DFT results

* rhombohedral CrMo<sub>3</sub>Ru<sub>2</sub> (space group R-3m, No. 166), +2.4% biaxial strain in the (11-20) plane, other dimensions held: HSE06 (remark: doubtful) density of states within about 0.2 eV of the Fermi energy 0.552 states/eV per atom
* tetragonal magnesia (space group P4<sub>2</sub>/mnm, No. 136), -1.5% uniaxial strain along [110]: GLLB-SC theoretical bandgap 7.10 eV; vs experiment: unstrained MgO (Fm-3m): band gap = 7.8 eV (direct)
* hexagonal Mo<sub>2</sub>Zn<sub>2</sub>C (space group P6<sub>3</sub>/mmc, No. 194): r2SCAN density of states within about 0.2 eV of the Fermi energy 0.752 states/eV per atom
* triclinic Hf<sub>2</sub>ZrTaSe<sub>2</sub>Te<sub>6</sub> (space group P1, No. 1): LAK theoretical bandgap 0.00 eV